Calculations on PdMgBa in Pnma, orthorhombic with DFT-r2SCAN yield a permittivity at 633 nm (ε1) of -5.4 and a permittivity at 633 nm (ε2) of 10.
Calculations on DyIrGe in Pnma with DFT-r2SCAN yield a nearest neighbours (Ir–Ge) of 2.54 Å and a nearest neighbours (Dy–Ge) of 2.97 Å.
With DFT-r2SCAN, we obtain for ScPtSr$_{2}$O$_{6}$ in Fm$\bar{3}$m, cubic a mean spins with what they induce (Pt) of 0.69 μB.
Calculations on Au2GaAlSe4 in I-4 with r2SCAN+rVV10 shifted to the HSE06 gap yield a refractive index at long wavelengths of 3.03, an electronic permittivity of 9.18, a refractive index at 589 nm of 3.21, a birefringence at long wavelengths of 0.005, a birefringence at 589 nm of 0.172 and an onset of direct absorption at 1 per μm of 0.77 eV.